Calculated properties

r²SCAN gives the dilute N_P defect in HfNi4P2 in P42/mnm an enthalpy of solution at saturation of 2.63 eV and a change in volume on solute incorporation of -0.9 Å³ per solute atom. r2SCAN with HSE06 band edges gives P on Si's site in Cu2ZnSiTeS3 in Cm an unpaired electron number in the q = +1 state of 0.00, an unpaired electron number in the q = 0 state of 1 and an unpaired electron number in the q = -1 state of 0.00.